DFT results

1. Rh₂NiAl₄ (R-3m, no. 166), (0001) biaxial strain, ε = -1.5%: LDA density of states within about 0.2 eV of the Fermi level 0.270 states/eV per atom